Simulation summary

| Crystal | Space group | System | Method | Surface energy per unit area [J m-2] |
|---|---|---|---|---|
| Ta4Hf8C7N4 (01-11) surface | No. 156 | - | r2SCAN meta-GGA | 1.8 |
| TiCaSrO4 (210) surface | No. 129 | - | r2SCAN+rVV10 | 1.3 |
| Al2Fe2Ge (001) surface | No. 139 | - | r2SCAN meta-GGA | 1.5 |
| BaAu2(AsO4)2 | P-1 | (011) surface | r2SCAN meta-GGA | 0.2 |